DFT results

Formula  Space group  System  Functional  Lowest optical phonon at the zone centre (negative if imaginary) [cm⁻¹]
orthorhombic Cu2SiS3  Cmc2_1  (001)-plane biaxial strain: -1%  DFT (PBEsol)  68.96
stannite CZGS  I-42m  uniaxially strained by +2.4% along [001]  DFT (PBEsol)  81.89